Computed values

We ran r²SCAN on barium on the silicon site in α-Si₃N₄ (P31c, no. 159) (on the 6c site with 4 N neighbours at a mean 1.74 Å) (remark: this charge state isn't settled) and found that its nearest-neighbour Ba–N distance, charge state +1 is 2.52 Å and its off-center distance of the Ba dopant, charge state +1 is 2.34 Å.

We ran transition-state theory on HSE06-D3(BJ)//r2SCAN+rVV10 with a CCSD(T) cluster correction on the etch step (*O)Si(OH)3 + H2O(g) → *OH + Si(OH)4(g) (H2O breaking the last Si-O back bond; once the site has reacted with 2 H2O) on SiO₂(101) surface in the α-cristobalite phase with a silanol number of 4.9 OH/nm² (single silanols) (1.63 nm² cell) (remark: r2SCAN+rVV10 missed its lab check on barriers; a higher saddle may lie on the way) and found that its log10 reaction rate (s⁻¹ per free site, from gas, 1 Torr, 25 °C) is -17.7, its log10 reaction rate (s⁻¹ per free site, from gas, 1 Torr, 250 °C) is -9.3, its log10 reaction rate (s⁻¹ per free site, from gas, 1 Torr, 600 °C) is -4.8, its log10(k/s⁻¹) for barrier crossing from the adsorbed state at 25 °C is -17.6, its log10(k/s⁻¹) for barrier crossing from the adsorbed state at 250 °C is -4.5 and its log10(k/s⁻¹) for barrier crossing from the adsorbed state at 600 °C is 2.5.

When a W atom (bonded to 6 F, and to O of the surface) of intact adsorbed WF6 on (2×2)-O/Ru(0001) (0.25 ML, hcp hollow) (coverage 0.99 per nm²) is calculated with r2SCAN ΔSCF on r2SCAN+rVV10 geometries (remark: its lab check passed, but had no case like this; partly dissociated, with a bond stretched by over 18%; its calibration, in a metal, may not carry over; a bond of the surface opens; less sure for a transition metal in a compound), the W 4f7/2 BE (vs. EF, one-point calibration to experiment) is 34.88 eV.

When Cu at the Σ7(321)[-111] symmetric tilt GB in bcc Mo (substituting for Mo, 2.69 solute atoms per nm²) is calculated with LAK + Landauer transport (remark: the same calculation in r2SCAN missed its lab check on pure metals' clean boundaries; may not be converged), the impurity-induced excess boundary resistance (resistance × area) is 0.211 fΩ m², the area-specific resistance is 1.01 fΩ m², the R̄ is 53.7 % and the area-normalised Landauer conductance, G/A is 0.5302 ×10¹⁵ S/m².

We ran HSE06 on r2SCAN geometries on an O atom (bonded to 4 Zn; 2.74 Å from the defect) at interstitial H (charge +1; as a hydroxyl; nearest metals In at 2.6 Å, In at 2.6 Å, Zn at 2.7 Å, Zn at 2.8 Å and Zn at 3.0 Å) in amorphous InZnO_x (In/Zn = 2/1) (remark: such values missed their lab check; a learned potential made the glass; includes a lasting rearrangement of the glass) and found that its ¹⁷O quadrupole coupling constant (C_Q) is -2.79 MHz.

When the etch step (*Si)Ge(OH)3 + HF(g) + H2O(g) → *SiH + GeF(OH)3(g) + H2O(g) (HF breaking the last Ge-Si back bond, with H2O as the proton's relay) on Si(111) terminated with one H per outermost Si atom (1.15 nm² cell) is calculated with transition-state theory on r2SCAN+rVV10 (remark: this method missed its lab check on barriers), the log10(k/s⁻¹) from the adsorbed state at 25 °C is -24.5, the log10(k/s⁻¹) from the adsorbed state at 250 °C is -9.0 and the log10(k/s⁻¹) from the adsorbed state at 600 °C is -0.8.

We ran r²SCAN on a Ga atom (neighbours O at 1.81, 1.81, 1.86 and 1.88 Å; nearest metal Zn at 3.15 Å; 4.67 Å from the defect) at an O vacancy (charge +1; the missing O was bonded to 2 Ga and 1 Zn; nearest metals Ga at 1.8 Å, Ga at 1.8 Å, Zn at 2.7 Å, Ga at 3.5 Å and Zn at 3.5 Å) in amorphous In-Ga-Zn oxide (In:Ga:Zn = 2:3:1) (remark: not checked against measurements; a learned potential made the glass; this method's Ga and In couplings were 30 to 70% too small in two measured radicals; the isotropic part lacks core polarization; this form is never the stable one in HSE06) and found that its ⁶⁹Ga isotropic hyperfine coupling constant is 31.8 MHz, its ⁶⁹Ga hyperfine tensor principal component with the smallest absolute value is 29.1 MHz, its principal ⁶⁹Ga hyperfine coupling constant of intermediate magnitude is 29.7 MHz and its ⁶⁹Ga hyperfine tensor eigenvalue of greatest magnitude is 36.5 MHz.

When the intermediate in the aqueous cleavage of the Sn-O bond of Sn(OH)3-OIn(OH)2(H2O) (a cluster model of an oxide of In, Ga, Zn or Sn, such as IGZO or ITO) by HF with H3O⁺ (3 further explicit waters, etchant at 1 mol/L, its parts already together, a path on which the metal first binds the new group; at this point: with the bond whole and a new group other than water on the metal) is calculated with ωB97M-V/SMD//B3LYP-D4, the Wiberg bond index (WBI) for the Sn-O bond to the departing group is 0.39, the IAO net charge q(Sn) of the central atom is 1.98 e, the q_IAO(leaving O) is -0.87 e and the bond order (Wiberg) of the new Sn–F linkage is 0.43.

When the F_O defect in amorphous Ga₂O₃ (at an O site originally bonded to Ga at 1.83 Å, Ga at 1.93 Å, Ga at 1.95 Å) is calculated with HSE (remark: a learned potential made the glass; not checked against measurements; one site in one model), the transition level (+/-) below Ec is -0.35 eV.

When chromium on the hafnium site in monoclinic HfO₂ (P2₁/c, no. 14) (charge 0, spin 1, about C1 symmetry, nucleus: O with 3 Hf at 2.06 to 2.12 Å, 2.76 Å from the atom with the most spin) is calculated with r2SCAN on HSE06 geometries (remark: in a test radical the isotropic part was over 25% off the all-electron value), the Fermi contact hyperfine coupling a_iso of ¹⁷O is -3.34 MHz and the anisotropic part b of the ¹⁷O hyperfine interaction (A∥ = a_iso + 2b) is -1.31 MHz.

When the self-trapped-hole peroxide state (q = +2) in amorphous InGaZnO₄ quenched at 3 K/ps (on atoms within a few Å of an O site at the top of the valence band, originally bonded to Ga at 1.80 Å, Zn at 1.91 Å, Zn at 1.98 Å) is calculated with HSE06 (relaxed in HSE06) (remark: a learned potential made the glass; not checked against measurements, and a related check on crystals missed; one site in one model), the correlation energy U is -0.28 eV.

When w-AlN:In with In at 8.33% of cation sites, filling adjacent (0001) cation layers successively (stress-free, Al44In4N48 cell) is calculated with HSE, the static dielectric tensor component ε11 = ε22 at constant strain (3 ∥ c) is 8.04 and the ε33^S (static) is 9.35.

We ran r²SCAN on an O atom (bonded to 4 Zn; 2.77 Å from the defect) at interstitial H (charge -1; as a hydroxyl; nearest metals Zn at 2.4 Å, Zn at 2.5 Å, Zn at 2.5 Å, Zn at 2.6 Å and Zn at 2.7 Å) in amorphous InZnO_x (In/Zn = 1/5) (remark: such values missed their lab check; a learned potential made the glass; metals trap two of the electrons, and in HSE06 such forms are almost never as stable as charge +1; includes a lasting rearrangement of the glass) and found that its ¹⁷O quadrupole coupling constant (C_Q) is 1.89 MHz and its quadrupolar asymmetry is 0.63.

We ran r2SCAN+rVV10//rev-vdW-DF2 on the formation of SiI₂* and dmap* from SiI₂OCH(CH₂N(CH₃)₂)(CH₃)* on the Si-terminated (111) facet of NiSi₂ (dmap: 1-dimethylamino-2-propoxide) (remark: the same calculation in rev-vdW-DF2 missed its lab check; the saddle has no imaginary mode on a rigid slab; a reactant or product has no intact minimum) and found that its forward activation barrier from the adsorbed reactant is 0.74 eV.

We ran rev-vdW-DF2 on the band of the bend of NH bonded to three Al (12 modes per cell) on AlN(10-10) surface with each top-layer Al capped by one NH₂ and each top-layer N by one H (0.9 nm² cell) (remark: not checked against measurements) and found that its out-of-plane IR intensity per cell is 3.6 km/mol.

We ran optB86b-vdW on a parallel bilayer of GaSe-type AlS on H-MoTe2 in AbA CaaC stacking (sites lettered from the bottom, anions in capitals, strained to a common lattice) (remark: not checked against measurements; sensitive to the choice of valence shells) and found that its energy relative to AbA BccB stacking is 9.09 meV per unit cell and its interlayer spacing d (between the facing atomic planes) is 3.397 Å.

We ran RPBE//rev-vdW-DF2 on Co(CH2CHCH2)(CO) adsorbed on Co/Si-terminated CoSi(100) (remark: the same calculation in rev-vdW-DF2 missed its lab check) and found that its E_form using solid Co and CH₄, H₂O and H₂ gases as references is 4.61 eV.

When an isolated pair of neutral Mo and Sn atoms (lowest electronic state found, relative to the separate atoms) is calculated with scalar-relativistic CCSD(T) (remark: not checked against measurements), the interatomic potential energy U(r) at r = 0.9 Å is 368.6 eV, the interatomic potential energy U(r) at r = 1 Å is 237.4 eV, the interatomic potential energy U(r) at r = 1.1 Å is 157.2 eV, the interatomic potential energy U(r) at r = 1.2 Å is 105.2 eV, the interatomic potential energy U(r) at r = 1.3 Å is 70.70 eV and the interatomic potential energy U(r) at r = 1.4 Å is 47.63 eV.

We ran LAK ΔSCF on r2SCAN geometries on an O atom (neighbours In at 2.05 Å (which has 5 O), In at 2.07 Å (5 O), In at 2.14 Å (4 O); 2.44 Å from the defect) at an O vacancy (charge 0; the missing O was bonded to 4 In; nearest metals In at 1.6 Å, In at 2.0 Å, In at 2.2 Å, In at 2.6 Å and Ga at 3.7 Å) in amorphous mixed oxide of indium, gallium and zinc in the atomic proportions 4:1:1 (remark: not checked against measurements; a learned potential made the glass; it may ionize in a larger cell) and found that its O 1s core-level binding energy shift relative to the O average in the defect-free film is -0.41 eV.

When the gas-phase dissociative electron attachment e⁻ + AsMe2(NHMe) → AsMe(NHMe)⁻ + CH3 is calculated with ωB97M-V//ωB97X-D3(BJ) (remark: not checked against measurements), the thermodynamic energy threshold E_thr at 0 K is 2.00 eV.

When the electron-induced heterolytic cleavage SnCl₃I → SnCl₃⁺ + I⁻ in the gas phase is calculated with ωB97M-V//ωB97X-D3(BJ) (remark: not checked against measurements), the thermodynamic energy threshold E_thr at 0 K is 8.09 eV.

When a vacancy of O at the 180° domain wall on (010) in polar orthorhombic (Pca21) Hf0.5Zr0.5O2 (with the tetragonal pattern kept and the polar layers in register, cations ordered in planes that alternate along c, charge +2, defect at (0.25, 0.75, 0.25) of the non-polar parent's cell, 3-fold O site, one defect per 53 Å² of wall, wall moving with oxygen staying in its cation tetrahedron) is calculated with PBEsol on r2SCAN+rVV10 geometries (remark: not checked against measurements; the wall slides freely from some places; uncorrected for its images' field, which can attract the wall), the overall DW propagation barrier across the defect site (easier direction) is 0.649 eV and the overall DW propagation barrier across the defect site (harder direction) is 0.650 eV.

When gaseous SiFClI (name: chlorofluoroiodosilyl radical) is calculated with ωB97M-V without VV10//ωB97X-D3(BJ) (remark: not checked against measurements), the average static electronic dipole polarizability is 11.5 Å^3.

When the step in which adsorbed CHCHCHC and adsorbed O react to give adsorbed CCHCHC and adsorbed OH on Rh(111) is calculated with RPBE//rev-vdW-DF2, the ΔE‡ from the separately adsorbed reactants is 1.38 eV.